With DFT-PBE, we obtain for Nb2TiVO8 (C2/m, No. 12) a minimum distance from Nb to its nearest neighbors of 2.006 Å and a longest Nb bond length in the first coordination shell of 2.027 Å.
With PBE0@PBE, we obtain for monoclinic strontium acetylide (ε_[001] = -1%, uniaxial) a calculated min. direct gap of 4.651 eV.
Calculations on TaWC2 (R-3m, No. 166) (ε_[1-100] = +0.8%, uniaxial) with DFT-PBEsol yield a mean atomic volume of 11 Å^3/atom.
With hybrid DFT (HSE06), we obtain for a 2D form of ZrSSe (remark: doubtful) an E_vac − E_VBM of 6.3 eV.
With r2SCAN+rVV10, we obtain for orthorhombic caesium lead bromide a calculated min. direct gap of 3.352 eV.
Calculations on Mg10GeBi (C2, No. 5) with SCAN (remark: doubtful: it includes the strain energy of another functional's geometry) yield a formation energy from the elements of 0.0 eV/atom.
Calculations on FeAu7 (I4/mmm) with DFT-PBEsol yield a mean atomic volume of 17 Å^3/atom.
With DFT-PBEsol, we obtain for MnFe2PdB2 (Cmm2, No. 35) a formation energy from the elements of -0.2 eV/atom.